Computed values

[r2SCAN] RhAsS (Pca21): Frohlich coupling (hole) = 0.15, Frohlich coupling (electron) = 0.16